Simulation summary

DFT-PBE gives ordered W0.5Mo0.5O3 in Pmma (biaxial ε_∥ = +1%, (100) plane) an energy difference ΔE with respect to the unstrained lattice of 2.620 meV per atom and an average in-plane normal stress (+ tensile, − compressive) of 3.207 GPa.

DFT-PBEsol predicts that AgMnF4 in P-43m has a magnetic moment of 0.00 μB per atom.

DFT-PBEsol gives LiGaS2 in P-3m1 (biaxial ε_∥ = +3%, (0001) plane) a theoretical smallest direct gap of 2.022 eV. Experiment gives unstrained LiGaS2 (Pna21) a band gap of 4.15 eV.

DFT (LDA) predicts that Fe2Mn2PdNi in Cm (in the unit cell of Fe2Pt2PdNi) has a theoretical electronic band gap of 0.00 eV.

DFT (LDA) predicts that an atomically thin sheet of WSSe has a mean 2D Young's modulus of 138.7 N/m.

DFT-PBEsol predicts that PrCuAl3 in I4mm has a density of states N(E) averaged over approximately E_F ± 0.2 eV of 1.795 states/eV per atom, a near-E_F spin polarization of 82.04 % and a max. atomic spin moment m_s of 1.925 Bohr magnetons.

PET-MAD-S 1.6 (machine-learned potential) predicts that SrAlS2F in P4/mmm has a cell volume per atom of 17.7 Å³ per atom.

DFT-PBE predicts that Mg4PdZn in C2/m (+1% uniaxial strain along [010], other dimensions held) has a density of states N(E) averaged over approximately E_F ± 0.2 eV of 0.280 states/eV per atom.

optB88-vdW predicts that PdNi in Pm-3m has a magnetic moment of 0.00 μB per atom.

DFT-PBEsol gives SnZr2CGe2 in I-4m2 (-1.5% biaxial strain in the (001) plane) a density of states N(E) averaged over approximately E_F ± 0.2 eV of 0.437 states/eV per atom and an average in-plane normal stress (+ tensile, − compressive) of -0.882 GPa.

DFT-PBEsol predicts that ErPt5 in P6/mmm has a magnetic moment of 0.43 μB per atom.

PET-MAD-S 1.6 (machine-learned potential) gives Cu3CoNi2P3 in Amm2 (-1.5% biaxial strain in the (010) plane, other dimensions held) an energy difference ΔE with respect to the unstrained lattice of 5.796 meV per atom and an average in-plane normal stress (+ tensile, − compressive) of -5.635 GPa.